{"formula": "aqueous conversion of [Ta(C2H4NO2)(OH)4] (distorted octahedral, singlet, ligand bound by 1 O on N and 1 carbonyl O, protonated at amide N) to [Ta(C2H4NO2)(OH)4(H2O)] (pentagonal bipyramidal, singlet, ligand bound by 1 O on N and 1 carbonyl O, protonated at amide N)", "case": "balanced by liquid water; ligand, in any protonation state: acetohydroxamate", "xc": "LC-ωPBE-D3(BJ)/SMD//B3LYP-D4 with no outer waters", "remark": "not checked against measurements", "standard Gibbs free energy change at 25 °C [kJ mol⁻¹]": 28.5}
{"formula": "clean W(110)", "case": "MoF6 adsorbed on a full inhibitor layer of acetylacetone (enol) (bound by Hacac → C5H7O2* + ½ H2; 2.7 per nm²), surface cell area 1.48 nm²", "xc": "transition-state theory on optB88-vdW//r2SCAN+rVV10", "remark": "not checked against measurements; each molecule is taken to wait as the bound ion; it binds more strongly between the inhibitors; the adsorbed precursor is ionized, so this holds only at about one per cell; with estimated vibrations", "Arrhenius E_des for intact molecular desorption at 400 °C [eV]": 1.23, "log10 k_des (k_des in s⁻¹) for desorption of the intact molecule at 250 °C": 3.5, "log10 k_des (k_des in s⁻¹) for desorption of the intact molecule at 400 °C": 6.1, "log10 k_des (k_des in s⁻¹) for desorption of the intact molecule at 550 °C": 7.8}